First-principles data

HSE06 at r2SCAN's lattice predicts that N on O's site next to N on O's site in rutile GeO2 in P42/mnm (charge -1, C1 symmetry) has a ⟨d(N–Ge)⟩ (3 neighbors, defect N with the smaller minimum N–Ge distance) of 1.826 Å and a mean N–Ge distance over 3 neighbors of the defect N with the longer nearest-Ge distance of 1.907 Å.